Relaxed structures from a DFT study of O at the Σ11 (113)[1-10] symmetric tilt grain boundary in fcc Au

They can include metastable forms and reference structures, such as a clean host or a free molecule. Learned potentials proposed many of the starting structures, and made any amorphous part.

A periodic cell (Au110O), relaxed in r2SCAN with the first 15 atoms held:
111
Lattice="7.2911 4.8364 0 -7.2911 4.8364 0 0 0 27.6438" pbc="T T T"
Au -3.645 2.45 0
Au -0.729 2.45 0
Au 2.187 2.449 0
Au -2.187 7.286 0
Au 0.729 7.286 0
Au -6.562 5.073 1.371
Au -3.646 5.074 1.371
Au -0.729 5.074 1.371
Au 2.187 5.074 1.371
Au 5.104 5.074 1.371
Au -6.562 5.073 26.273
Au -3.646 5.074 26.273
Au -0.729 5.074 26.273
Au 2.187 5.074 26.273
Au 5.104 5.074 26.273
Au -2.188 2.869 2.499
Au 0.732 2.869 2.509
Au 3.643 2.869 2.509
Au -0.729 7.705 2.499
Au 2.187 7.704 2.507
Au -0.745 0.691 3.809
Au -5.104 5.518 3.808
Au -2.172 5.527 3.809
Au 0.736 5.515 3.822
Au 3.638 5.515 3.822
Au -3.634 3.306 4.995
Au -0.73 3.33 5.01
Au 2.187 3.309 5.027
Au 0.718 8.143 4.995
Au -2.187 8.166 5.01
Au 0.681 1.115 6.221
Au -3.598 5.952 6.221
Au 2.187 5.949 6.289
Au -0.721 5.978 6.286
Au 5.095 5.978 6.286
Au -5.104 3.725 7.446
Au -2.158 3.798 7.514
Au 0.734 3.772 7.519
Au 3.641 3.772 7.519
Au -0.759 8.635 7.514
Au -5.104 6.274 8.517
Au 0.678 6.502 8.74
Au 3.697 6.502 8.74
Au -0.716 1.586 8.808
Au -2.2 6.422 8.808
Au 2.187 4.547 9.935
Au -3.64 4.237 10.017
Au -0.725 4.193 10.012
Au 5.099 4.193 10.012
Au 0.723 9.073 10.017
O 2.187 2.447 10.421
Au -2.301 1.949 11.322
Au -0.615 6.785 11.322
Au 2.187 6.938 11.37
Au 0.434 1.893 11.549
Au -3.351 6.729 11.549
Au -2.098 4.483 12.54
Au 6.473 4.483 12.54
Au -5.104 4.642 12.523
Au 0.762 4.594 12.497
Au 3.613 4.594 12.497
Au 2.187 2.377 13.895
Au 0.753 7.203 13.907
Au 3.621 7.203 13.907
Au -0.791 2.327 13.985
Au -2.126 7.164 13.985
Au 0.727 4.563 15.237
Au 3.648 4.563 15.237
Au -5.104 4.588 15.261
Au -2.203 4.568 15.281
Au 6.578 4.568 15.281
Au -2.209 1.935 16.431
Au 0.731 1.945 16.416
Au -3.648 6.781 16.416
Au -0.707 6.772 16.431
Au 2.187 6.781 16.404
Au -3.652 4.143 17.728
Au -0.722 4.136 17.711
Au 2.187 4.147 17.701
Au 5.096 4.136 17.711
Au 0.735 8.98 17.728
Au -0.731 1.518 18.904
Au 2.187 1.528 18.903
Au -2.185 6.354 18.904
Au 0.734 6.354 18.904
Au 3.641 6.354 18.904
Au -5.104 3.72 20.186
Au -2.183 3.718 20.173
Au 0.731 3.719 20.175
Au 3.643 3.719 20.175
Au -0.734 8.554 20.173
Au 0.728 1.092 21.372
Au -3.645 5.929 21.372
Au -0.727 5.928 21.375
Au 2.187 5.928 21.375
Au 5.102 5.928 21.375
Au -0.729 3.29 22.65
Au 2.187 3.29 22.65
Au -2.188 8.127 22.65
Au -3.643 3.289 22.65
Au 0.726 8.126 22.65
Au -0.727 0.669 23.828
Au -5.104 5.505 23.826
Au -2.189 5.505 23.828
Au 0.73 5.503 23.829
Au 3.644 5.504 23.829
Au -2.187 2.863 25.145
Au 0.73 2.863 25.144
Au 3.644 2.864 25.144
Au -0.73 7.699 25.145
Au 2.187 7.7 25.143

A periodic cell (Au109O), relaxed in r2SCAN with the first 15 atoms held:
110
Lattice="7.2911 4.8364 0 -7.2911 4.8364 0 0 0 27.6438" pbc="T T T"
Au -3.645 2.45 0
Au -0.729 2.45 0
Au 2.187 2.449 0
Au -2.187 7.286 0
Au 0.729 7.286 0
Au -6.562 5.073 1.371
Au -3.646 5.074 1.371
Au -0.729 5.074 1.371
Au 2.187 5.074 1.371
Au 5.104 5.074 1.371
Au -6.562 5.073 26.273
Au -3.646 5.074 26.273
Au -0.729 5.074 26.273
Au 2.187 5.074 26.273
Au 5.104 5.074 26.273
Au -2.188 2.861 2.518
Au 0.73 2.861 2.518
Au 3.646 2.861 2.521
Au -0.729 7.693 2.521
Au 2.187 7.697 2.521
Au -0.729 0.658 3.836
Au -5.102 5.491 3.841
Au -2.188 5.497 3.846
Au 0.73 5.497 3.846
Au 3.644 5.491 3.841
Au -3.643 3.273 5.035
Au -0.729 3.276 5.034
Au 2.186 3.273 5.035
Au -2.181 8.111 5.043
Au 0.723 8.111 5.043
Au 0.728 1.068 6.312
Au -3.643 5.903 6.324
Au -0.729 5.903 6.327
Au 2.186 5.903 6.324
Au 5.106 5.904 6.312
Au -5.103 3.684 7.522
Au -2.184 3.683 7.531
Au 0.727 3.683 7.531
Au 3.646 3.684 7.522
Au -0.729 8.531 7.553
Au -0.728 1.469 8.814
Au 2.198 1.462 8.804
Au -2.173 6.323 8.821
Au 0.716 6.323 8.821
Au 3.637 6.298 8.804
Au -3.634 4.091 9.997
Au -0.728 4.063 10.015
Au 2.177 4.091 9.997
Au 5.125 4.117 10.049
Au 0.709 8.954 10.049
Au -2.28 1.896 11.3
Au 0.823 1.896 11.3
Au -3.605 6.775 11.315
Au 2.149 6.775 11.315
Au -0.728 6.853 11.34
Au -5.087 4.563 12.444
Au 3.63 4.563 12.444
Au -2.175 4.599 12.451
Au 0.718 4.599 12.451
O -0.728 0.976 12.608
Au 2.229 2.421 13.845
Au -2.167 7.283 13.786
Au 0.71 7.283 13.786
Au 3.606 7.258 13.845
Au -0.728 2.667 13.992
Au 6.563 4.669 14.923
Au -5.134 4.659 15.174
Au -2.211 4.69 15.23
Au 0.755 4.69 15.23
Au 3.678 4.659 15.174
Au -3.647 6.868 16.344
Au -0.728 6.93 16.298
Au 2.191 6.868 16.344
Au -2.187 1.995 16.366
Au 0.73 1.995 16.366
Au 5.126 4.224 17.61
Au 0.709 9.061 17.61
Au -3.654 4.213 17.662
Au -0.728 4.221 17.665
Au 2.198 4.213 17.662
Au -2.183 6.429 18.825
Au 0.726 6.429 18.825
Au -0.728 1.588 18.856
Au 2.186 1.581 18.858
Au 3.649 6.418 18.858
Au -5.113 3.772 20.118
Au -2.189 3.777 20.131
Au 0.732 3.777 20.131
Au 3.656 3.772 20.118
Au -0.728 8.612 20.108
Au 0.727 1.134 21.34
Au -3.643 5.973 21.329
Au -0.729 5.979 21.322
Au 2.186 5.973 21.329
Au 5.107 5.97 21.34
Au -3.646 3.321 22.615
Au -0.729 3.324 22.621
Au 2.189 3.321 22.615
Au -2.186 8.157 22.61
Au 0.728 8.157 22.61
Au -0.729 0.688 23.81
Au -5.102 5.527 23.807
Au -2.187 5.527 23.805
Au 0.729 5.527 23.805
Au 3.644 5.527 23.807
Au -2.187 2.872 25.127
Au 0.729 2.871 25.127
Au 3.649 2.872 25.125
Au -0.729 7.708 25.126
Au 2.184 7.709 25.124

A slab (Au110O), relaxed in r2SCAN with the first 15 atoms held:
111
Lattice="7.2911 4.8364 0 -7.2911 4.8364 0 0 0 38.85" pbc="T T F"
Au -6.555 5.043 18.676
Au -3.639 5.044 18.676
Au -0.722 5.044 18.676
Au 2.194 5.044 18.676
Au 5.11 5.044 18.676
Au -0.733 2.415 20.056
Au 2.183 2.415 20.056
Au -2.192 7.251 20.056
Au 0.725 7.251 20.056
Au 3.641 7.251 20.056
Au -6.576 5.046 21.42
Au -3.66 5.047 21.42
Au -0.744 5.047 21.42
Au 2.173 5.047 21.42
Au 5.089 5.047 21.42
Au -3.642 2.52 6.475
Au -0.726 2.52 6.476
Au 2.192 2.52 6.476
Au -2.184 7.357 6.475
Au 0.733 7.356 6.477
Au -5.1 4.71 7.408
Au -2.183 4.711 7.407
Au 0.733 4.709 7.41
Au 3.649 4.711 7.406
Au 6.566 4.71 7.408
Au -2.183 1.908 8.84
Au 0.733 1.908 8.839
Au -3.642 6.745 8.84
Au -0.726 6.744 8.84
Au 2.192 6.744 8.84
Au -3.642 4.112 10.021
Au -0.725 4.113 10.022
Au 2.191 4.112 10.021
Au 5.108 4.112 10.02
Au 0.733 8.949 10.021
Au -0.725 1.483 11.281
Au 2.191 1.483 11.281
Au -2.184 6.32 11.281
Au 0.733 6.319 11.28
Au 3.65 6.319 11.281
Au -5.1 3.695 12.53
Au -2.184 3.695 12.53
Au 0.733 3.695 12.53
Au 3.65 3.695 12.53
Au -0.725 8.531 12.53
Au 0.733 1.068 13.746
Au -3.642 5.904 13.747
Au -0.725 5.905 13.746
Au 2.191 5.905 13.746
Au 5.108 5.904 13.747
Au -3.64 3.265 15.03
Au -0.724 3.265 15.028
Au 2.191 3.265 15.028
Au -2.184 8.102 15.03
Au 0.733 8.102 15.028
Au -0.725 0.641 16.216
Au -5.099 5.477 16.215
Au -2.182 5.478 16.216
Au 0.733 5.479 16.215
Au 3.649 5.478 16.215
Au -2.182 2.835 17.538
Au 0.733 2.835 17.537
Au 3.647 2.835 17.538
Au -0.726 7.671 17.538
Au 2.191 7.671 17.537
Au -2.199 2.841 22.567
Au 0.717 2.843 22.567
Au 3.634 2.841 22.567
Au -0.741 7.679 22.572
Au 2.176 7.679 22.572
Au -0.738 0.647 23.879
Au -5.119 5.484 23.879
Au -2.202 5.483 23.884
Au 0.717 5.486 23.88
Au 3.636 5.483 23.884
Au -3.662 3.274 25.082
Au -0.747 3.275 25.075
Au 2.18 3.275 25.075
Au -2.196 8.11 25.081
Au 0.717 8.112 25.089
Au -3.666 5.914 26.346
Au -0.741 5.916 26.347
Au 2.175 5.916 26.347
Au 5.099 5.914 26.346
Au 0.717 1.075 26.355
Au 0.717 3.692 27.534
Au -5.119 3.711 27.579
Au -2.206 3.692 27.565
Au 3.639 3.692 27.565
Au -0.739 8.548 27.579
Au -2.181 6.327 28.821
Au 3.614 6.327 28.821
Au 0.717 6.359 28.833
Au -0.733 1.487 28.867
Au 2.166 1.487 28.867
Au -0.7 4.095 29.988
Au 2.134 4.095 29.988
Au -3.649 4.154 30.02
Au 5.082 4.154 30.02
Au 0.717 9.024 30.088
Au -2.269 2.083 31.372
Au -3.589 6.919 31.372
Au -0.722 6.951 31.396
Au 2.156 6.951 31.396
Au 0.716 2.163 31.576
Au -2.079 4.697 32.361
Au 3.512 4.697 32.361
Au 0.717 4.815 32.41
Au -4.811 4.701 32.498
Au 6.245 4.701 32.497
O 0.717 0.681 33.246

A slab (Au110O), relaxed in r2SCAN with the first 15 atoms held:
111
Lattice="7.2911 4.8364 0 -7.2911 4.8364 0 0 0 38.85" pbc="T T F"
Au -6.555 5.043 18.676
Au -3.639 5.044 18.676
Au -0.722 5.044 18.676
Au 2.194 5.044 18.676
Au 5.11 5.044 18.676
Au -0.733 2.415 20.056
Au 2.183 2.415 20.056
Au -2.192 7.251 20.056
Au 0.725 7.251 20.056
Au 3.641 7.251 20.056
Au -6.576 5.046 21.42
Au -3.66 5.047 21.42
Au -0.744 5.047 21.42
Au 2.173 5.047 21.42
Au 5.089 5.047 21.42
Au -3.64 2.513 6.474
Au -0.725 2.513 6.474
Au 2.192 2.511 6.477
Au -2.183 7.35 6.474
Au 0.732 7.349 6.474
Au -5.1 4.701 7.41
Au -2.183 4.704 7.405
Au 0.733 4.703 7.407
Au 3.65 4.703 7.407
Au 6.566 4.704 7.405
Au -2.184 1.902 8.839
Au 0.733 1.901 8.839
Au -3.641 6.738 8.839
Au -0.725 6.738 8.839
Au 2.191 6.738 8.838
Au -3.642 4.106 10.021
Au -0.725 4.106 10.02
Au 2.192 4.107 10.02
Au 5.108 4.106 10.02
Au 0.733 8.943 10.021
Au -0.725 1.478 11.281
Au 2.191 1.478 11.28
Au -2.183 6.314 11.281
Au 0.733 6.314 11.28
Au 3.65 6.314 11.28
Au -5.1 3.69 12.53
Au -2.183 3.69 12.529
Au 0.733 3.69 12.528
Au 3.649 3.69 12.528
Au -0.725 8.527 12.529
Au 0.733 1.065 13.746
Au -3.641 5.901 13.746
Au -0.724 5.901 13.747
Au 2.191 5.901 13.745
Au 5.107 5.901 13.747
Au -3.642 3.263 15.029
Au -0.725 3.263 15.029
Au 2.192 3.263 15.028
Au -2.183 8.099 15.029
Au 0.734 8.099 15.029
Au -0.724 0.64 16.215
Au -5.1 5.477 16.215
Au -2.184 5.476 16.215
Au 0.733 5.476 16.215
Au 3.65 5.476 16.215
Au -2.185 2.833 17.538
Au 0.732 2.834 17.539
Au 3.65 2.834 17.538
Au -0.724 7.67 17.538
Au 2.191 7.67 17.537
Au -2.197 2.843 22.568
Au 0.719 2.843 22.572
Au 3.632 2.843 22.573
Au -0.743 7.679 22.568
Au 2.176 7.679 22.566
Au -0.742 0.649 23.882
Au -5.116 5.485 23.882
Au -2.2 5.486 23.883
Au 0.718 5.483 23.878
Au 3.632 5.483 23.878
Au -3.654 3.276 25.077
Au -0.739 3.275 25.082
Au 2.175 3.271 25.091
Au -2.202 8.111 25.082
Au 0.712 8.113 25.077
Au -0.738 5.913 26.346
Au 2.175 5.909 26.34
Au 5.088 5.913 26.346
Au 0.716 1.076 26.352
Au -3.657 5.913 26.352
Au -5.116 3.694 27.543
Au -2.18 3.701 27.571
Au 0.722 3.701 27.585
Au 3.627 3.701 27.585
Au -0.761 8.537 27.571
Au -0.732 1.5 28.834
Au 2.175 1.501 28.843
Au -2.209 6.336 28.834
Au 0.707 6.315 28.822
Au 3.643 6.315 28.822
Au -3.652 4.092 29.98
Au 0.71 8.929 29.98
Au -0.714 4.135 30.064
Au 2.175 4.148 30.085
Au 5.064 4.135 30.064
Au 2.175 6.808 31.331
Au -2.188 2.011 31.402
Au 0.734 2.027 31.387
Au -0.754 6.848 31.402
Au -3.676 6.863 31.387
Au -5.116 4.626 32.34
Au -2.262 4.661 32.364
Au 6.612 4.661 32.364
Au 0.543 4.655 32.55
Au 3.807 4.655 32.55
O 2.175 4.412 33.694

A slab (Au110O), relaxed in r2SCAN with the first 15 atoms held:
111
Lattice="7.2911 4.8364 0 -7.2911 4.8364 0 0 0 38.85" pbc="T T F"
Au -6.555 5.043 18.676
Au -3.639 5.044 18.676
Au -0.722 5.044 18.676
Au 2.194 5.044 18.676
Au 5.11 5.044 18.676
Au -0.733 2.415 20.056
Au 2.183 2.415 20.056
Au -2.192 7.251 20.056
Au 0.725 7.251 20.056
Au 3.641 7.251 20.056
Au -6.576 5.046 21.42
Au -3.66 5.047 21.42
Au -0.744 5.047 21.42
Au 2.173 5.047 21.42
Au 5.089 5.047 21.42
O 2.195 4.303 6.036
Au 2.197 2.244 6.414
Au -3.652 2.497 6.418
Au 0.754 7.332 6.419
Au -0.799 2.391 6.489
Au -2.099 7.227 6.489
Au -5.095 4.636 7.423
Au 0.551 4.704 7.371
Au 3.842 4.705 7.368
Au -2.238 4.64 7.481
Au 6.631 4.64 7.481
Au 0.748 1.916 8.835
Au 2.196 6.745 8.813
Au -3.647 6.752 8.835
Au -2.193 1.922 8.865
Au -0.706 6.759 8.866
Au -0.703 4.12 9.992
Au 2.196 4.138 9.961
Au 5.094 4.12 9.991
Au -3.644 4.115 10.068
Au 0.744 8.952 10.068
Au -0.715 1.495 11.29
Au 2.195 1.497 11.283
Au -2.185 6.331 11.29
Au 0.741 6.316 11.283
Au 3.65 6.316 11.282
Au -2.164 3.702 12.527
Au 0.744 3.703 12.515
Au 3.646 3.703 12.515
Au -0.737 8.538 12.527
Au -5.096 3.697 12.556
Au -0.72 5.908 13.748
Au 2.194 5.909 13.747
Au 5.109 5.908 13.748
Au 0.736 1.074 13.753
Au -3.639 5.91 13.753
Au -3.632 3.269 15.029
Au -0.719 3.268 15.025
Au 2.194 3.27 15.024
Au -2.184 8.104 15.025
Au 0.729 8.106 15.029
Au -0.728 0.644 16.216
Au -5.098 5.479 16.215
Au -2.177 5.481 16.216
Au 0.737 5.479 16.215
Au 3.649 5.479 16.215
Au -2.184 2.836 17.541
Au 0.733 2.833 17.537
Au 3.65 2.834 17.537
Au -0.723 7.672 17.541
Au 2.192 7.671 17.537
Au -2.2 2.843 22.569
Au 0.717 2.844 22.57
Au 3.634 2.844 22.57
Au -0.74 7.679 22.569
Au 2.175 7.68 22.57
Au -0.742 0.649 23.878
Au -5.117 5.485 23.877
Au -2.2 5.485 23.878
Au 0.716 5.484 23.879
Au 3.633 5.484 23.879
Au -3.659 3.275 25.084
Au -0.743 3.275 25.084
Au 2.174 3.274 25.085
Au -2.2 8.111 25.084
Au 0.717 8.112 25.084
Au 0.716 1.075 26.347
Au -3.659 5.912 26.347
Au -0.742 5.912 26.346
Au 2.174 5.911 26.348
Au 5.09 5.912 26.346
Au -5.117 3.697 27.567
Au -2.201 3.697 27.567
Au 0.715 3.697 27.567
Au 3.633 3.697 27.567
Au -0.743 8.534 27.567
Au -0.743 1.495 28.841
Au 2.174 1.495 28.842
Au -2.201 6.331 28.841
Au 0.715 6.332 28.842
Au 3.632 6.332 28.842
Au -3.659 4.127 30.012
Au -0.742 4.126 30.012
Au 2.174 4.127 30.012
Au 5.089 4.126 30.012
Au 0.715 8.963 30.012
Au 2.174 6.931 31.45
Au -2.201 2.096 31.451
Au 0.715 2.096 31.45
Au -3.659 6.932 31.45
Au -0.743 6.933 31.451
Au -5.118 4.741 32.375
Au -2.2 4.742 32.376
Au 0.715 4.741 32.377
Au 3.632 4.741 32.377
Au 6.548 4.742 32.376
